Simulation summary

Formula, System, Method, Remark, E_vac − E_VBM [eV]
AuBr (aurous bromide), freestanding sheet, DFT (PBEsol), -, 5.27
GaS (gallium monosulfide), "freestanding sheet, ε_yy = +1%, other strain components zero, y in-plane and ⊥ shortest lattice vector", DFT (PBE), -, 6.24
Bi2Se3 (bismuth triselenide), "freestanding sheet, biaxial in-plane strain ε = +2%", hybrid DFT (HSE06), -, 6.52
MoS3 (molybdenum(VI) sulfide), freestanding sheet, hybrid DFT (HSE06), "doubtful: the step to a band edge, which was taken from another method's bands, may not hold here", 7.20
W2MoS6, "sheet, +1.2% uniaxial strain along a shortest lattice vector", DFT (PBE), -, 5.79
Ga3H2P3, freestanding sheet, DFT (PBE), doubtful, 3.56
MoS2 (molybdenum(IV) sulfide), "freestanding sheet, biaxial in-plane strain ε = +1.5%", hybrid DFT (HSE06), -, 6.36
Hf3S8Sn, freestanding sheet, hybrid DFT (HSE06), -, 7.07
As2Se3 (arsenic(III) selenide), freestanding sheet, WC, -, 5.13
ordered W0.5Mo0.5Se2, "freestanding sheet, biaxial in-plane strain ε = +1%", DFT (PBE), -, 5.26
GaInSe3, "freestanding sheet, in-plane uniaxial ε = -2%, ⊥ shortest lattice translation", DFT (PBEsol), doubtful, 6.01
MnSb2F12, "sheet, -0.75% uniaxial strain in its plane, at right angles to a shortest lattice vector", DFT (r2SCAN), -, 8.49
ordered AlSe0.5S0.5, freestanding sheet, DFT (r2SCAN), -, 6.20
SnBiSbS4, sheet, DFT (PBEsol), doubtful, 5.79
GaSe (gallium monoselenide), "freestanding sheet, biaxial in-plane strain ε = +1%", DFT (r2SCAN), -, 6.00
GeSSe, "freestanding sheet, keeping the SnSSe lattice", HSE03, doubtful, 7.07
CuBr, sheet, DFT (LDA), -, 5.46
ordered ZrS1.25Se0.75, "freestanding sheet, biaxial in-plane strain ε = +3.2%", DFT (LDA), -, 6.34
MoSeTe, "freestanding sheet, biaxial in-plane strain ε = +1.5%", LAK, doubtful, 5.70
WS2, "sheet, +4.5% uniaxial strain along a shortest lattice vector", DFT (LDA), -, 5.78
MgCdCl4, sheet, PBE+D3(BJ), -, 8.16
HfZrSe4, sheet, DFT (PBEsol), -, 5.49
BiLaOS2, "freestanding sheet, biaxial in-plane strain ε = +1%", DFT (PBE), -, 5.33
TiS2 (titanium disulphide), "freestanding sheet, keeping the HfS2 lattice", hybrid DFT (HSE06), -, 6.83